Simulation summary

Calculations on a (100)-oriented surface of As1 La1 Mn1 (space group P4/nmm) (10.0 Å thick) with r²SCAN+rVV10 (remark: doubtful: it includes the strain energy of another functional's geometry) yield a specific surface energy of 1.03 J/m^2.